Calculated properties

Mg on Al's site next to Zr on Al's site in wurtzite AlN [P63mc] (in its lowest form at each charge) was studied in DFT-HSE06 (remark: not checked against measurements), where its lowest principal elastic dipole moment at charge 0 (positive sign: defect expands the lattice) equals 10.3 eV, its middle principal value of the elastic dipole tensor Pij at q = 0 (positive = expands the crystal) equals 19.7 eV and its largest eigenvalue of the defect force-dipole tensor at charge 0 (positive when the defect expands the lattice) equals 21.0 eV.